{"formula": "MgHgZn2S4", "sg": "I-42m, tetragonal", "xc": "r2SCAN", "remark": "without LO-TO splitting", "highest zone-center phonon [cm⁻¹]": 375}
{"formula": "CsMgH2F", "sg": "P4/mmm, tetragonal", "xc": "PET-MAD-S 1.6+D3(BJ) (machine-learned potential)", "remark": "without LO-TO splitting", "highest zone-center phonon [cm⁻¹]": 868}